DFT results

We ran LDA on C14 TiCr$_{2}$ (9 GPa) and found that its average DOS within approximately ±0.4 eV of the Fermi level is 0.773 states/eV per atom.
When WAg2Br6 (space group #148) (+1.5% biaxial strain in the (0001) plane) is calculated with rev-vdW-DF2, the reflectivity R(λ = 589 nm) is 13.38 %, the refractive index n (λ = 589 nm) is 2.021, the extinction coefficient at 589 nm is 0.454, the refractive index n (λ = 193 nm) is 2.173 and the extinction coefficient at 193 nm is 1.231.
We ran PBEsol on ordered Cr$_{4}$In$_{0.5}$Ga$_{0.5}$ (space group P4/m) and found that its magnetic moment is 0.00 μB/atom.
We ran PBEsol on Hf$_{3}$Co$_{3}$Cu$_{4}$ (space group P3m1) and found that its volume is 14.2 Å3/atom.
When NbCoGe (space group Pnma) is calculated with r2SCAN, the average DOS within approximately ±0.4 eV of the Fermi level is 0.540 states/eV per atom.
We ran optB88-vdW on RePd$_{5}$ (space group Cmmm) (-2.4% (001) biaxial strain) and found that its average DOS within approximately ±0.2 eV of the Fermi level is 0.991 states/eV per atom.
We ran r2SCAN on Y8C2BiPb3 (space group Amm2) (+1.6% biaxial strain in the (001) plane) and found that its maximum distance from Bi to its first-shell neighbors is 3.474 Å and its ε$_{zz}$ (z normal to the (001) plane) is -0.605 %.
We ran r2SCAN on In$_{4}$Cd$_{3}$ (space group R-3m) and found that its volume is 25.5 Å3/atom.